{"formula": "YB12(100)/YMg(100)", "xc": "r²SCAN+rVV10", "work of separation per unit area [J/m^2]": 3.70, "closest atomic contact across the interface [Å]": 2.46, "work function of YB12 minus that of YMg [eV]": 2.24}
{"formula": "NiSi2(111)/TbPO4(110)", "xc": "r²SCAN+rVV10", "remark": "this method failed a lab check: work of separation", "work of separation per unit area [J/m^2]": 0.635}
{"formula": "Re(0001)–Sr-terminated SrZrO3(010) interface", "xc": "r²SCAN+rVV10", "remark": "this method failed a lab check: a work of adhesion's change between two substrates", "interface separation energy [J/m^2]": 1.00, "work of adhesion W_ad (at most 2γ_metal) [J/m^2]": 1.00, "contact angle (CA) [°]": 133}
{"formula": "Ta(111)/AlF3(0001), coincidence cell 4", "xc": "r²SCAN+rVV10", "remark": "this method failed a lab check: work of separation", "work of separation per unit area [J/m^2]": 1.78}
{"formula": "AlAs(100)/TiO2(100) (P4_2/mnm)", "xc": "r²SCAN+rVV10", "work of separation per unit area [J/m^2]": 1.02, "closest atomic contact across the interface [Å]": 1.77, "dipole-induced potential shift at the interface [eV]": 0.0376}
{"formula": "I-42m Cu2CdSiTe4(001) on I4/mmm Bi2O2Se(101)", "xc": "r²SCAN+rVV10", "work of separation per unit area [J/m^2]": 0.468, "closest atomic contact across the interface [Å]": 1.92, "dipole-induced potential shift at the interface [eV]": 1.10}
{"formula": "HoMg(100)/Y3Al5O12(100)", "xc": "r²SCAN+rVV10", "remark": "this method failed a lab check: work of separation", "work of separation per unit area [J/m^2]": 2.15}
{"formula": "R-3c Cr2O3(10-11) on Fm-3m BaTe(100)", "xc": "r²SCAN+rVV10", "work of separation per unit area [J/m^2]": 0.895, "closest atomic contact across the interface [Å]": 2.55, "dipole-induced potential shift at the interface [eV]": 0.906}
{"formula": "R-3m RbTbS2(10-14) on R-3 CaPtF6(01-12)", "xc": "r²SCAN+rVV10", "work of separation per unit area [J/m^2]": 0.775, "closest atomic contact across the interface [Å]": 2.26, "dipole-induced potential shift at the interface [eV]": -1.08}
{"formula": "P63/mmc BaAgSb(0001) on P-6m2 InSe(0001)", "xc": "r²SCAN+rVV10", "work of separation per unit area [J/m^2]": 0.567, "closest atomic contact across the interface [Å]": 3.17, "dipole-induced potential shift at the interface [eV]": -2.94}
{"formula": "BaMg2As2(0001)/WSe2(0001)", "xc": "r²SCAN+rVV10", "work of separation per unit area [J/m^2]": 0.402, "closest atomic contact across the interface [Å]": 2.99, "dipole-induced potential shift at the interface [eV]": -0.138}
{"formula": "Fm-3m LaTe(100) on Im-3m Ta(100)", "xc": "r²SCAN+rVV10", "work of separation per unit area [J/m^2]": 2.03, "closest atomic contact across the interface [Å]": 3.04, "work function of LaTe minus that of Ta [eV]": -1.15}
{"formula": "Im-3m Ra(100) on P63/mmc Ru(10-11), fit 4", "xc": "r²SCAN+rVV10", "work of separation per unit area [J/m^2]": 1.78, "closest atomic contact across the interface [Å]": 2.91, "work function of Ra minus that of Ru [eV]": -2.68}
{"formula": "I4/mmm TiAl3(001) on Pnma TiSi(110)", "xc": "r²SCAN+rVV10", "work of separation per unit area [J/m^2]": 2.86, "closest atomic contact across the interface [Å]": 2.40, "work function of TiAl3 minus that of TiSi [eV]": 0.353}
{"formula": "RuP2(010)/ScAl3N4(010) [wurtzite (11-20)], coincidence cell 2", "xc": "r²SCAN+rVV10", "work of separation per unit area [J/m^2]": 2.00, "closest atomic contact across the interface [Å]": 1.70, "dipole-induced potential shift at the interface [eV]": 2.02}
{"formula": "RuAl(100)/Ca4Al6O13(100)", "xc": "r²SCAN+rVV10", "remark": "this method failed a lab check: work of separation", "work of separation per unit area [J/m^2]": 1.33}